LDA+U gives La2Mn2O7 (No. 227) a magnetization M of 0.55 μ_B/atom.
PBE0 gives ordered Rb0.5K0.5H2N (No. 6) a calculated band gap Eg of 4.44 eV.